Computed values

When a vacuum-separated Hf₀.₅Zr₀.₅O₂ (101) slab containing 8 cation planes and constructed from the non-centrosymmetric orthorhombic structure (space group Pca2_1) (alternating hafnium and zirconium planes, polar c axis, lattice relaxed in the film plane, areas taken as cut, both faces bare and named by the polarization as cut) is calculated with r2SCAN+rVV10 (remark: not checked against measurements; the film left that phase as it relaxed, and what it became depends on the search), the mean cation–O bond length for 2-coordinate O on the negatively polarized surface is 2.00 Å, the mean net atomic charge from Bader analysis for oxygen bonded to 2 cations on the face at the negative end of the polarisation is -1.26 e, the mean cation–O bond length for 3-coordinate O on the negatively polarized surface is 2.10 Å and the mean net atomic charge from Bader analysis for oxygen bonded to 3 cations on the face at the negative end of the polarisation is -1.31 e. When a free-standing (112) film of 3 cation layers cut from tetragonal (P42/nmc) HfO2 (indexed on a 3.6 × 3.6 × 5.2 Å cell, bare, held to its symmetry) is calculated with r2SCAN+rVV10 (remark: not checked against measurements; keeps its phase only while its symmetry is held), the mean cation–O bond length for 2-coordinate O at the surface is 2.01 Å and the average Bader charge on surface O atoms bonded to 2 cations is -1.27 e.